Calculated properties

Compound; Space group; Case; Functional; Result
Y4ZnGa3; Imm2; (010) surface, 4.3 Å film; GGA-PBEsol; surface energy 1.34 J m-2
Ca3CrN3; Cmcm; V_N× defect (site 2 of 2), 28 atoms per supercell, pure elements as reference; r²SCAN; ΔEf 3.64 eV